Within hybrid DFT (HSE06), BaSrMg4Sb4 (P-3m1) is found to have an energy of formation of -0.9 eV per atom.
Within PBEsol, Si: the Si(001) surface with 1 As, 2 B and 1 H added, structure cdbd0b is found to have an energy from the start of -2.33 eV.
Within an optimally tuned hybrid (PBE-based, with a spin-orbit correction), Cs2Sn2O3 (I213, cubic) is found to have a calculated excess of the least direct gap over the band gap, by the optimally tuned hybrid of 0.00 eV.
Within DFT (r2SCAN), the (111) surface of NiPtGe (P4/nmm) (no spin) is found to have a work function of 5.0 eV.
Within DFT (r2SCAN), BaZnO2 (P3121, trigonal) is found to have a density of 5.80 g/cm³, an energy above competing phases of -11 meV/atom and a cohesive energy of 4.56 eV/atom.
Within band alignment in DD-RSH-CAM (as a correction to r²SCAN+rVV10), the (0001) PbMgGe2Cl14 surface (P-31c, trigonal) (against: Si) is found to have a barrier for electrons from silicon by DD-RSH-CAM of -1.10 eV, a barrier for holes from silicon by DD-RSH-CAM of 5.04 eV and a limiting barrier from silicon by DD-RSH-CAM of -1.10 eV.
Within DFT (r2SCAN), GdRuC (P-6m2, hexagonal) is found to have a largest atomic moment of 7.21 μB, a magnetisation of 1.84 T, a size of the spin polarisation at Fermi level of 17 % and a lead of parallel spins over the best other order of 26 meV per magnetic atom.
Mg3HfB4 (P-6m2, hexagonal) was studied in DFT-PBEsol, where its energy of formation equals -0.4 eV per atom.
YRh2Sb (Fm-3m, cubic) was studied in DFT (r2SCAN), where its calculated band gap equals 0.0 eV.
In(OH)2F (Cc, monoclinic) was studied in hybrid DFT (HSE06), where its calculated least direct gap equals 4.70 eV.
Cu4CdIn (F-43m, cubic) was studied in DFT (r2SCAN), where its energy of formation equals 0.0 eV per atom.
LaHO (Pnma) was studied in vdW-DF-cx, where its net moment equals 0.0 μB per atom.
CsScTe2 (P63/mmc) was studied in r²SCAN+rVV10, where its energy of formation equals -1.5 eV per atom.
Within DFT-PBE, the (11-20) PdBi surface (P63/mmc, hexagonal) is found to have a work function of 4.3 eV.
Cu5TeCl3 (R3m, rhombohedral) was studied in hybrid DFT (HSE06), where its calculated band gap equals 1.3 eV.
Ag on Pd(100) (strain +2%, substrate temperature 400 K, deposition rate 12 ML/s) was studied in PBE hop and exchange barriers with kinetic Monte Carlo, where its atoms swapped into the seed equals 0.0 %.
RbNaGe2O3 (R32) was studied in DFT (r2SCAN), where its energy of formation equals -1.6 eV per atom.
Within DFT (r2SCAN), HfGeAs (P4/nmm) is found to have a net moment of 0.0 μB per atom.
BaSrPdBi (F-43m, cubic) was studied in r²SCAN+rVV10, where its net moment equals 0.0 μB per atom.
C-doped AlN was studied in HSE06 momentum matrix elements and transition energies, where its radiative electron capture coefficient equals 0.486 10⁻¹³ cm³/s.
Within DFT (r2SCAN), PbCu2SiS4 (Cc) is found to have a density of 4.90 g/cm³, an energy above competing phases of 65 meV/atom and a cohesive energy of 3.91 eV/atom. Experimentally, PbCu2SiS4 (α, trigonal) has a density of 5.0664 g/cm³ (calculated from X-ray cell).
Within DFT-PBE, the (010) surface of LuAsTe (Cmcm) is found to have a work function of 5.7 eV.
Within DFT-PBEsol, SrThSc2Si2 (P4/nmm, tetragonal) is found to have a density of 5.24 g/cm³ and a states at Fermi level of 0.91 per eV per atom.
The (011) surface of LiBa2Pt2 (Immm) was studied in DFT-PBE, where its work function equals 2.1 eV.